β-Si3N4(0001) with 6.0 NH2 and 6.0 NH per nm², band of the free N-H stretch of hydrogen-bonded NH2 bonded to Hf and Si (one mode per cell) at the reacting site after the step N-HfCl2(NH2)* + NH3 → N-HfCl(NH2)2* + HCl (earlier: HfCl4 binds at N-H and loses Cl as HCl, then NH3 replaces the grafted group's Cl with NH2, releasing HCl), 1.5 nm² cell; r²SCAN+rVV10 (remark: the product may have lower forms); avg. bond length (stretching bonds) 1.019 Å; Cartesian interatomic force constant along the bond 39.2 eV/Å²
Ti2AlC [P6_3/mmc], Cl at a vacancy trap on the C sublattice, Cl adjacent to 6 Ti; r2SCAN; shortest Cl-Ti interatomic distance 2.28 Å; off-center displacement of Cl from the vacancy at the nearest ideal C site 0.00 Å
F out-diffusion at the Ru/Si-terminated CsCl-type RuSi(110) surface, 1.4 F atoms/nm², from the most stable subsurface site within 2.15 Å of the surface to the most stable surface site; RPBE on rescaled rev-vdW-DF2 geometries (remark: not checked against measurements; the shallow and deep sites lie at nearly one depth; a host atom moved far off its site; metastable, as a structure with a displaced host atom lies lower; the saddle leads to a state with a displaced host atom); zero-point-exclusive overall barrier height 0.04 eV
Ta2C (ditantalum carbide) [P-3m1], Rh diffusing by the vacancy mechanism, substitutional on the Ta site, paired with V_Ta; RPBE on r²SCAN geometries (remark: not checked against measurements; activation energies built on it missed their lab check); Em in the (001) plane 3.15 eV; Em (3D), upper bound 5.29 eV; peak energy of the highest impurity–vacancy exchange step, measured from the most strongly bound impurity–vacancy pair 2.88 eV
Mo(110)/m-HfO2(010)/Mo(110) stack with 5.6 extra O atoms per nm², Hf atom (bonded to 6 O at 2.04 to 2.23 Å; 2.1 Å from the defect's centre; 3.2 Å into the monoclinic HfO2(010) from the electrode's outer plane) at an O vacancy (4.4 Å into the monoclinic HfO2(010) from the electrode's outer plane) in a stack; PBEsol ΔSCF on r²SCAN geometries (remark: atoms' shifts narrowly missed their lab check; one small model of the interface; the frozen core made Hf's shifts 21% too large in test molecules); Hf 4f core-level shift relative to the same atom in the defect-free structure -0.49 eV; initial-state term of ΔEB(Hf 4f) relative to the same atom in the defect-free model -0.26 eV; final-state contribution to the Hf 4f core-level shift relative to the same atom without the defect -0.23 eV
first transition state in the aqueous cleavage of the Hf-N bond of HfF3-NH2 (a cluster model of the oxidised surface of a nitride of Hf) by HF2⁻, 3 further explicit waters, etchant at 1 mol/L, a path on which the metal first binds the new group; at this point: Hf-F forms and H transfer; B3LYP-D4/C-PCM; Hf–N_LG distance (LG: leaving group) 2.373 Å; imaginary frequency magnitude 123 cm-1; Hf-F distance (forming bond) 2.826 Å; entering group–reaction centre–leaving group angle 64 degrees
added Ge atom in a-In2O3, EF halfway between the valence and conduction band edges; PBEsol on r²SCAN geometries (remark: not checked against measurements; a learned potential made the glass; the cell was lower at charge +3, which isn't counted); stable charge state q 4 e
1L-WSe2, one impact of a neutral 15 eV Ar atom, incidence 0° from the normal, target 0.1 Å from the outermost atom, Se, straight path 0.10 Å from Se at the top and 1.81 Å from W located 1.7 Å below the top, T_slab = 0 K; r²SCAN molecular dynamics (remark: one trajectory, not a mean); final kinetic energy Ek of the atoms left behind after a 693 fs simulation 3.69 eV; rise in the system's potential energy when the run ends at 693 fs 6.91 eV; dissipated energy E_diss from damping that mimics the surrounding solid (end of run, 693 fs) 1.96 eV
amorphous oxide of In and Zn in the atomic ratio 5:1, In atom (bonded to 5 O; 2.42 Å from the defect) at an O vacancy (charge +2; the missing O was bonded to 3 In and 1 Zn; nearest metals Zn at 1.3 Å, In at 2.3 Å, In at 2.4 Å, In at 2.9 Å and Zn at 3.2 Å); LAK on r²SCAN geometries (remark: such values missed their lab check, which had only other elements; a learned potential made the glass; includes a lasting rearrangement of the glass); C_Q (e²qQ/h) of ¹¹⁵In -323 MHz
α-quartz SiO2(0001) surface with a geminal silanol density of 9.7 nm⁻², ordered monolayer of the silanetriol C11H27NO3Si (O-H* + R-Si(OH)3 → O-Si(OH)2R* + H2O, R = 11-aminoundecyl), molecular coverage 3.25 nm⁻², 2 per periodic cell; BEEF-vdW on rev-vdW-DF2 geometries (remark: not checked against measurements; the silanes aren't cross-linked); ΔE_rxn per molecule (vs uncoated surface + gas, negative if favourable) -1.04 eV
diamond cubic Si [Fd-3m], Au on Si's site next to S on Si's site, charge +1, spin 1, about C3v symmetry, nucleus: S with 3 Si at 2.32 Å and 1 Au at 2.71 Å, part of the defect, 2.71 Å from the atom with the most spin; DD-PBE0 on HSE06 geometries (remark: the ground state is unsure; the isotropic part lacks core polarization); isotropic ³³S hyperfine constant -1.56 MHz; b(³³S) [A∥ = a + 2b] -0.42 MHz
substitutional silicon (Si_Al) near the interface in an amorphous Al2O3-on-SiO2 stack, both layers amorphous, at a depth of 1.0 Å in amorphous Al2O3 from interface 2, 4-fold coordinated by O; HSE06 (remark: one site in one model; shallow levels aren't counted); most stable charge state over the full EF range of the a-Al2O3 bandgap 1 e
m-HfO2(010) sandwiched by Pt(111) electrodes, Pt atom (bonded to 1 F at 2.24 Å and 9 Pt at 2.65 to 3.02 Å; bonded to the added F; 0.3 Å into the electrode from the electrode's outer plane) at interstitial F (1.9 Å into the monoclinic HfO2(010) from the electrode's outer plane) in a stack; r²SCAN ΔSCF (remark: atoms' shifts narrowly missed their lab check; one small model of the interface); Pt 4f core-level shift relative to the same atom in the defect-free structure 0.08 eV
amorphous oxide of In and Ga in the atomic ratio 3:1, O atom (bonded to 3 In and 1 Ga; 3.62 Å from the defect) at interstitial H (charge -1; as H on metal; nearest metals In at 1.7 Å, In at 2.1 Å, In at 2.9 Å, Ga at 3.0 Å and In at 3.6 Å); r2SCAN (remark: not checked against measurements; a learned potential made the glass; usually not the lowest form at this charge; includes a lasting rearrangement of the glass; without the cell's charged background, about 0.2 eV higher per unit of positive charge; with the core hole its sign may differ); O 1s binding energy shift in the initial-state approximation, relative to the O mean in the pristine film 0.22 eV; initial-state O 1s core-level binding energy shift relative to the same atom in the defect-free structure 0.19 eV
polar orthorhombic (Pca21) HfO2 with La on 3.12% of the cation sites, Y on 3.12% of the cation sites and compensating vacancies on 1.56% of the O sites, stress-free, one quasi-random Hf30LaYO63 cell, uniform polarization reversal through the tetragonal structure; LDA (remark: the same calculation in r2SCAN+rVV10 missed its lab check; the tetragonal structure is distorted; real films switch at far lower fields); intrinsic coercive field from max. dE/dP along the path, forward switching 17.4 MV/cm; backward intrinsic coercive field (maximum-slope estimate from the switching path) 12.8 MV/cm
the reaction Al(CH3)3* → Al(CH3)2* + CH3* on Al-terminated θ-CuAl2(001) precovered with 1.1 iPr-amd per nm², 1.83 nm² cell, iPr-amd: N,N'-diisopropylacetamidinate; r²SCAN+rVV10//rev-vdW-DF2 (remark: the same calculation in rev-vdW-DF2 missed its lab check on clean surfaces' barriers; the clean surface's cell may differ in width); transition-state energy relative to that on the clean surface, both referenced to the gas phase 0.23 eV
uncovered (110) face of molybdenum, surface Mo atom (bonded to 10 Mo, and to Si of the adsorbate; 0.1 Å above the adsorbate-free surface's top heavy atom) beside reacted SiI4 (split into Si (on Mo) and 4 × I (on Mo)), θ = 0.89 nm⁻²; r²SCAN+rVV10 (remark: other products may be lower); min. Mo-Mo bond distance 2.70 Å; length of the longest molybdenum–molybdenum bond 3.23 Å; Mo–Si(ads) bond length 2.62 Å
Al diffusion along the coherent interface of Cu(111) with two sheets of h-BN, coincidence-site match of 1:1 surface cells, θ = 0°, BN strain 0.7%, 0.7%; RPBE+D4 (remark: the same calculation in r2SCAN missed its lab check; an idealized interface); Em(Al_Cu–V_Cu) along [-101] 0.74 eV; Em(Al_Cu–V_Cu) along [1-21] 0.74 eV; barrier to aluminum migration by an interstitial or interstitialcy mechanism along [-101] 1.09 eV; barrier to aluminum migration by an interstitial or interstitialcy mechanism along [1-21] 1.09 eV
Ar at the (10-11)[1-210] symmetric tilt grain boundary in hcp Ru, most stable site, one solute atom per 0.66 nm²; r2SCAN; closest Ar-Ru separation at the solute atom 2.39 Å; QTAIM charge of the Ar solute -0.14 e; Voronoi volume of the Ar solute 15.3 Å³
wurtzite ZnO [P63mc], Ag on Zn's site next to S on O's site, charge 0, spin 1/2, about C3v symmetry, nucleus: O with 4 Zn at 1.96 to 1.98 Å, 5.41 Å from the atom with the most spin, mean of 3 alike; r²SCAN on HSE06 geometries; ¹⁷O CQ -0.55 MHz; atomic spin population (Voronoi partitioning) 0.018 electrons
Si2CN4 (silicon carbodiimide nitride) [Aea2], Ir_{Si}; r²SCAN with HSE06 band edges (remark: such peaks were too low in GaN); emission maximum assuming radiative electron capture by a center of charge 0 2.29 eV
single cobalt adatom at a close-packed step of Rh(100); transition-state theory on PBEsol (remark: the same calculation in r2SCAN+rVV10 missed its lab check on barriers); terrace hopping rate per path at 25 °C 0.00080 s⁻¹; terrace hopping rate per path at 100 °C 1.1 s⁻¹; terrace hopping rate per path at 250 °C 4200 s⁻¹; terrace hopping rate per path at 400 °C 410000 s⁻¹
SiH2I2* → SiH2I* + I* on Co/Si-terminated CoSi(100) with 3.4 preadsorbed CH2CHCH2 per nm², cell cross-section 1.17 nm^2; harmonic transition-state theory on r²SCAN+rVV10//rev-vdW-DF2 (remark: the same calculation in rev-vdW-DF2 missed its lab check on clean surfaces' barriers; the barrier may be too high, as the path starts above the reactants' lowest state; the layer rearranges into a higher form than its reference, and a lower one may exist; the slab's lower magnetic state isn't used); log10(sr) at 300 °C, with sr the reactive sticking coefficient without blocking by the layer 0.0
amorphous In-Ga-Zn oxide (In:Ga:Zn = 3:2:1), O atom (bonded to 3 In and 1 Ga; 2.78 Å from the defect) at an O vacancy holding two H (charge +2; as one H on metal and a hydroxyl; the missing O was bonded to 2 In and 2 Ga; nearest metals Ga at 1.7 Å, In at 2.3 Å, In at 2.4 Å, Ga at 2.6 Å and In at 3.5 Å); LAK on r²SCAN geometries (remark: such values missed their lab check; a learned potential made the glass); C_Q (e²qQ/h) of ¹⁷O 1.24 MHz
the aqueous cleavage of the Sc-O bond of Sc(OH)2(H2O)-OSi(OH)3 (a cluster model of a silicate of Sc) by HF, 3 further explicit waters, etchant at 1 mol/L, a path on which the metal first binds the new group; LC-ωPBE-D3(BJ)/SMD//B3LYP-D4 (remark: this method missed its lab check; the change with temperature is unreliable; the metal has fewer neighbors than in many solids, so may react far more easily than its film; the metal may hold too few waters; ωB97M-V's barriers on metals are below measured ones; forms with a further bridge, which can be much lower, were left out); lg(k/s⁻¹) per bond from Eyring theory at 80 °C and c(etchant) = 1 mol/L 5.0
bare Ir(111), C atom (in C11H10Co2O5; bonded to O and Co, and to Ir of the surface; one of 2 alike) of the adsorbed product of the step CCTBA → CO* + C11H10Co2O5* (CCTBA dissociates at its Co-C bond), coverage 0.98 per nm²; RPBE ΔSCF on r²SCAN+rVV10 geometries (remark: not checked against measurements; the product may have lower forms); core-level C 1s binding-energy shift (relative to C bonded to O and Co in gaseous CCTBA, a mean over 6 such atoms, after adding the adsorbate-free surface's work function) -2.03 eV
θ-aluminium oxide, N_{O}-N_{O} associate, charge +1, spin 1/2, on the O site with 3 Al at a mean 1.79 Å and the O site with 3 Al at a mean 1.79 Å, about C2h symmetry, nucleus: O with 4 Al at 1.76 to 2.00 Å, 2.61 Å from the atom with the most spin, mean of 4 alike; DD-PBE0 on HSE06 geometries (remark: this charge is never the stable one); a_iso(¹⁷O) 2.36 MHz; ¹⁷O dipolar hyperfine coupling T (A∥ = a_iso + 2T) -0.62 MHz; ¹⁷O CQ 1.24 MHz; atomic spin population (Voronoi partitioning) 0.002 electrons
bare W(110), N atom (bonded to 2 H and C, and to W of the surface) of intact adsorbed BuNH2, coverage 0.88 per nm²; r²SCAN ΔSCF on r²SCAN+rVV10 geometries (remark: its lab check passed, but had no case like this); EB(N 1s) (EF = 0, calibrated to one experimental line) 400.00 eV
ordered Ga0.5Al0.5Sb [P-4m2], Ag_{Ga}, atomically ordered alloy; DD-RSH-CAM; nearest-neighbor Ag-Sb distance (charge state 0) 2.68 Å; Ag off-site displacement, q = 0 0.02 Å; nearest-neighbor Ag-Sb distance (charge state -1) 2.69 Å; Ag off-site displacement, q = -1 0.01 Å; nearest-neighbor Ag-Sb distance (charge state -2) 2.69 Å; Ag off-site displacement, q = -2 0.02 Å
MgO (magnesium monoxide), B_{Mg}-Al_{Mg} associate, charge +2, atom: B with 3 O at 1.41 Å and 3 Mg at 2.44 to 2.45 Å, part of the defect; r2SCAN; ground-state Bader charge of B 2.34 e
La2Hf2O7 in the amorphous state, reaction La-O + NH3 → La-NH2 + H-O of one molecule with one La-O bond, transition state, at a typical 2.57 Å La–O bond, attacked La bonded to 6 O, leaving O to 4 La at 97°, 98° and 146° to the bond; r²SCAN+rVV10 (remark: a learned potential made the glass; other bonds change too; the attacked bond doesn't fully break; a higher saddle may lie on the way); Bader atomic charge Q of the attacked lanthanum centre 2.13 e; Bader charge of the leaving oxygen -1.28 e; QTAIM charge of the molecule's N atom -1.39 e; Bader charge on the transferred H atom 0.52 e
Pd2Si (dipalladium silicide) [P-62m], B_{i}, most stable configuration, B chemical potential from B2H6 (reactant) and H2 (product); PBEsol on rescaled r²SCAN geometries (remark: not checked against measurements); heat of solution without zero-point correction 1.05 eV; energy of solution corrected for zero-point vibrations using r2SCAN frequencies 0.70 eV